At the r2SCAN meta-GGA level, substitutional Au on the Pt site (next to 8 Pt and 4 Sc) in ScPt5Pd2 (space group C2/m) (1 out of 20) shows a substitution energy of 0.64 eV.
According to r2SCAN meta-GGA, VSe2 (space group P6_3/mmc) has a net moment of 0.34 μB/atom.